Calculated properties

formula & system & theory & remark & result \\
\hline
bare monoclinic HfO2(001) & surface Hf atom (bonded to 4 O, and to 3 F of the adsorbate; 0.8 Å below the adsorbate-free surface's top heavy atom) beside reacted MoF6 (split into F4Mo (on Hf and O) and 2 × F (on Hf)), coverage 0.95 per nm² & r²SCAN ΔSCF on r²SCAN+rVV10 geometries & its lab check passed, but had no case like this; the surface is metastable, as it has a lower form; other products may be lower; less sure for a transition metal in a compound & Hf 4f7/2 CLS relative to the substrate component 0.30 eV; Hf 4f7/2 XPS shift due to initial-state effects, measured from the substrate's own peak 0.01 eV; Hf 4f7/2 XPS shift due to final-state effects, measured from the substrate's own peak 0.29 eV \\
the gas-phase protolysis W(OH)3Cl2 + H2O → W(OH)4Cl + HCl & - & transition-state theory with Eckart tunneling on CCSD(T)//ωB97X-D3(BJ) & the same calculation in ωB97M-V missed its lab check on rates; a structure keeps a stray imaginary mode; strong spin-orbit coupling is left out; its basis overbinds saddles with such heavy atoms, so the barrier is probably too low & base-10 logarithm of the limiting high-pressure rate constant k_∞ in cm³ molecule⁻¹ s⁻¹ at 100 °C -16.2; base-10 logarithm of the limiting high-pressure rate constant k_∞ in cm³ molecule⁻¹ s⁻¹ at 200 °C -15.6; base-10 logarithm of the limiting high-pressure rate constant k_∞ in cm³ molecule⁻¹ s⁻¹ at 300 °C -15.2; base-10 logarithm of the limiting high-pressure rate constant k_∞ in cm³ molecule⁻¹ s⁻¹ at 400 °C -14.9 \\